Calculated properties

compound, symmetry, system, method, remark, result
"wurtzite AlN with Y on 16.7% of the cation sites, with the dopants filling adjacent basal planes in turn", -, "stress-free, Al40Y8N48 cell, lowest unconstrained path found for polarization reversal in 48 formula units", r2SCAN+rVV10, -, volume per cation at the transition state 23.28 Å³; c/a ratio at the transition state 1.633; theoretical band-gap energy (at the transition state) 3.29 eV
reaction MoH2Cp2* + O* → MoH2(Cp)* + cyclo[CH(O)CHCHCHCH]* on Mo(321), -, -, harmonic transition-state theory on optB88-vdW//rev-vdW-DF2, "the same calculation in rev-vdW-DF2 missed its lab check on barriers; only an estimate, as no saddle converged", "log10(kf/s⁻¹) at 200 °C, per site at unit coverages -12.1; log10(kf/s⁻¹) at 300 °C, per site at unit coverages -7.7; log10(kf/s⁻¹) at 400 °C, per site at unit coverages -4.7; log10 of the reverse rate coefficient in s⁻¹ per surface site at 300 °C, for unit coverages of the reacting species -3.2"
polar orthorhombic (Pca21) HfO2 with Ti on 6.25% of the cation sites, -, "in-plane cell vectors of the polar phase's (111) plane scaled by 0% biaxial strain, own orientation of lowest energy, one special quasi-random Hf30Ti2O64 cell", HSE06 on r2SCAN+rVV10 geometries, not checked against measurements, "highest occupied state relative to that of the polar Pca2_1 film (anion alignment) 0.00 eV; anion-aligned conduction band edge, with the polar Pca21 film's conduction band edge as zero 0.00 eV"
"first TS of the aqueous Ge(OGeH3)(OH)2-OGeH3 + HF reaction (Ge-O bond breaking, cluster model of GeO2)", -, "3 further explicit waters, etchant at 1 mol/L, associative path; at this point: Ge-F forms and 2 H transfers", B3LYP-D4/C-PCM, -, Ge(central)–O(leaving) bond length 1.775 angstrom; abs(ν_imag) 151 cm-1; interatomic distance r(Ge-F) for the developing bond 2.327 angstrom; angle between the forming bond and the leaving-group bond 82 °
single Co atom adsorbed on Rh(111), -, -, transition-state theory on r2SCAN+rVV10 with PBEsol's prefactor, this method missed its lab check on barriers; the slab's magnetism may be an artefact, hopping rate per path in the easiest direction at 25 °C 2.1e+10 s⁻¹; hopping rate per path in the easiest direction at 100 °C 5.8e+10 s⁻¹
wurtzite GaN co-doped with Mg (8.33% of cation sites) and Nb (4.17% of cation sites), -, "stress-free, Ga42Mg4Nb2N48 SQS supercell, one configuration", r²SCAN, not checked against measurements, "thickness-extensional coupling factor squared, k_t² 2.1 %"
α-cristobalite SiO2 (101) with silanol number αOH = 4.9 nm⁻² (single silanols), -, "O atom (in C6H19BHfN3O2; bonded to B and Hf; accepting an H bond from O) of the adsorbed product of the step B-O-H* + Hf(NMe2)4 → B-O-Hf(NMe2)3* + HNMe2 (earlier: BCl3 binds at O-H and loses Cl as HCl, then H2O replaces the grafted group's Cl with OH, releasing HCl (twice)), areal coverage of 0.61 per square nanometer", r2SCAN on r2SCAN+rVV10 geometries, the product may have lower forms, "Bader effective charge of oxygen in the ground state -1.51 e; Bader charge on O in the core-hole state, including the charge of the hole -0.87 e; increase in the adsorbate's Bader electron population with the core hole (an overestimate of the charge transfer) 0.14"
gas-phase ion-pair formation e⁻ + Ta(SiMe3)F4 → Ta(SiMe3)F3⁺ + F⁻ + e⁻, -, -, PBE0-D3(BJ)//ωB97X-D3(BJ), not checked against measurements, thermochemical threshold at 0 K 9.31 eV
gaseous SiH2(CH3)2, -, "10 Pa partial pressure, N2 buffer gas at 100 Pa", unimolecular rate theory on PBE0-D3(BJ), the same calculation in ωB97M-V missed its lab check on main-group rates; faster routes may be missing, "common logarithm of the total one-step unimolecular decomposition rate constant, in s⁻¹, at 100 °C -23.5; common logarithm of the total one-step unimolecular decomposition rate constant, in s⁻¹, at 200 °C -15.7; common logarithm of the total one-step unimolecular decomposition rate constant, in s⁻¹, at 300 °C -10.6; common logarithm of the total one-step unimolecular decomposition rate constant, in s⁻¹, at 400 °C -7.0; temperature for a total one-step unimolecular decomposition rate of 0.01 s⁻¹ 610 °C"
polar orthorhombic (Pca21) ZrO2 with Ge on 3.12% of the cation sites, -, "stress-free, one quasi-random Zr31GeO64 cell, uniform polarization reversal with oxygen crossing the cation planes, through Pbcm", LDA, the same calculation in r2SCAN+rVV10 missed its lab check; real films switch at far lower fields, "intrinsic coercive field from the maximum slope of the switching path, forward 14.7 MV/cm; intrinsic coercive field from the maximum slope of the switching path, backward 14.7 MV/cm"
CaCo2Si2, "I4/mmm, No. 139", -, GGA-PBEsol, not checked against measurements, a-axis ρ₀λ figure of merit in the constant-mean-free-path approximation 17.1 ×10⁻¹⁶ Ω m²; ρλ along the c axis at constant λ 11.8 ×10⁻¹⁶ Ω m²; orientation-averaged ρ₀λ figure of merit in the constant-mean-free-path approximation 14.9 ×10⁻¹⁶ Ω m²
GaN (gallium nitride), -, "vacancy–fluorine defect pair (Va_Ga–F_i), charge -2, atom: N with 1 F at 1.47 Å and 3 Ga at 1.95 to 1.96 Å, 1.5 Å from the defect", PBEsol ΔSCF on r2SCAN geometries, such values missed their lab check, N 1s core-electron binding energy shift (ΔCEBE) relative to the pristine lattice 1.15 eV